{"compound": "amorphous HfSiO4", "system": "interstitial Ru", "method": "HSE06", "remark": "this method failed its lab check; a learned potential made the glass", "standard deviation over sites of the +3/+2 transition level above the valence band edge [eV]": 0.40, "standard deviation over sites of the +2/+1 transition level above the valence band edge [eV]": 0.51, "standard deviation over sites of the +1/0 transition level above the valence band edge [eV]": 0.32}